## HfZrTiS6 (R3)
DFT (LDA) results
remark: doubtful: the gap is so narrow that the bands may be crossed or inverted
calculated minimum direct band gap: 0.747 eV

## B3 ZnO, +3% uniaxial strain along [111]
HSE06@PBE results
calculated minimum direct band gap: 2.365 eV
experimental value: unstrained ZnO (zinc blende, F-43m): band gap = 3.27 eV

## Sr2TiPbO6 (P4/mmm)
HSEsol results
calculated minimum direct band gap: 1.959 eV

## 8H-SiC, -4.5% uniaxial strain along [0001], other dimensions held
r2SCAN+D3(BJ) results
calculated minimum direct band gap: 3.242 eV
experimental value: unstrained SiC (3C, F-43m): smallest direct gap = 6.0 eV (298 K)